compound & space group & system & method & remark & result \\
\hline
ScBi3Se6 & R3m & - & PET-OMat-S+D3(BJ) (machine-learned potential) & - & average volume per atom 27.2 Å³ per atom \\
GaIr2V & No. 225 & - & MS-PBEl & - & electronic DOS in a window of about ±0.2 eV centered on the Fermi energy 0.812 states/eV per atom; average band velocity magnitude at EF 1.682 10⁵ m/s; DOS spin polarization near EF 77.42 %; largest on-site spin moment 1.707 Bohr magnetons \\
Al3B3As4Sb2 & P3m1 & +1.5% biaxial strain in the (0001) plane & DFT (r2SCAN) & without LO-TO splitting & highest optical phonon frequency at Γ 616 cm-1 \\
In3As2Sb & No. 157 & - & PET-OMat-S (machine-learned potential) & - & elastic modulus C44 18.25 GPa; Voigt-Reuss-Hill Poisson ratio ν_VRH 0.274; hardness (Vickers, empirical estimate) 3.305 GPa; polycrystalline longitudinal elastic wave velocity vl 3.624 km/s; transverse sound velocity vt of the polycrystalline aggregate 2.024 km/s; elastic-constant Debye temperature TD 211.5 K \\
Al2AgLiSe4 & No. 121 & - & PET-OMAD-S (machine-learned potential) & without LO-TO splitting & highest optical phonon frequency at Γ 403 cm-1 \\
InPO4 & No. 82 & - & DFT (PBEsol) & - & polycrystalline shear modulus in the Voigt-Reuss-Hill approximation 8.71 GPa; VRH Young's modulus 22.38 GPa; total energy with respect to the I41/amd structure 53.06 meV/atom; Voigt-Reuss-Hill Poisson ratio ν_VRH 0.284; polycrystalline longitudinal elastic wave velocity vl 2.945 km/s \\
ZnAu2GeTe4 & No. 82 & - & PET-OMAD-S (machine-learned potential) & - & heat of formation -0.06 eV/atom \\
TaWGeSi3 & P4mm & - & DFT (PBEsol) & - & average volume per atom 14.2 Å³ per atom \\